DFT results

Formula & Symmetry & Functional & R2SCAN gap without the coupling [eV] \\
\hline
K$_2$HfGe$_2$O$_7$ & C2/c & r2SCAN meta-GGA & 4.75 \\
Cs$_3$NaRe$_6$(CN)$_6$Se$_8$ & Pmn2$_1$ & r2SCAN meta-GGA & 2.24 \\
CsRbBe$_2$As$_2$ & Cm & r2SCAN meta-GGA & 1.96 \\
PdPBr$_3$ & C2/m & r2SCAN meta-GGA & 1.38 \\